PBE gives In₂AlP₂As [#44] (on the lattice of In2GaP2As) an effective mass of electrons of 0.09 m₀.
PBE predicts that a nanosheet of Sc₂SSeTe has an effective mass of electrons of 0.86 m₀.
LDA predicts that Cs₃Bi [#225] has an effective mass of electrons of 0.13 m₀.
PBE predicts that Mg₄HfSiO₈ [#12] (+1% uniaxial strain along [010]) has an effective mass of electrons of 0.41 m₀.
PBE gives a sheet of GeSb2SeTe3 (-1% uniaxial strain along a shortest lattice vector) (remark: doubtful: the gap is so narrow that the bands may be inverted) an effective mass of electrons of 0.10 m₀.
PBEsol predicts that Zr₃Si₃N₈ [#5] has an effective mass of electrons of 0.66 m₀.
rSCAN gives ordered Cd₀.₅Zn₀.₅In₂O₄ [#216] an effective mass of electrons of 0.20 m₀.
PBEsol gives ScGa₂N₃ [#44] an effective mass of electrons of 0.30 m₀.
PBEsol gives K₂TlScBr₆ [#225] (at 4 GPa) an effective mass of electrons of 0.88 m₀.
PBEsol gives ScCu3In2O6 [C2/m] an effective mass of electrons of 0.60 m₀.
WC predicts that a sheet of WSSe (+4% uniaxial strain along a shortest lattice vector) has an effective mass of electrons of 0.29 m₀.
PBEsol predicts that InAlO₃ [#155] (+0.8% biaxial strain in the (11-20) plane) has an effective mass of electrons of 0.26 m₀.